Calculations on the reaction O-AlMeCl* + NH3 → O-AlCl(NH2)* + CH4 (co-reactant's ligand exchange; following O-H* + AlMe2Cl → O-AlMeCl* + CH4; the grafted Al is bonded to one O and one OH of the surface) on α-cristobalite SiO2(101) with 4.9 single silanols per nm² (1.63 nm² cell) with RPBE//r2SCAN+rVV10 (remark: r2SCAN+rVV10 missed its lab check on barriers; the saddle covers only part of the step) yield an activation barrier (from the adsorbed state) of 1.38 eV, a transition-state energy (relative to the separated reactants) of 0.38 eV and a reverse barrier (from the adsorbed products) of 1.09 eV.
Calculations on the etch step (*Ge)(*Si)(*SiCl)SiCl → the surface without it + SiCl2(g) (SiCl2 leaving, with its neighbour's Cl; Ge in place of one of the site's Si neighbours) on Si(100)-(2×1), with one Cl on each dimer atom (1.18 nm² cell) with r2SCAN+rVV10 (remark: this method missed its lab check on barriers; for the first to leave a perfect terrace) yield an activation barrier of 4.90 eV, a reverse barrier (from the adsorbed products) of 0.08 eV and an overall barrier (largest rise from any state to a later one, desorption included) of 5.42 eV.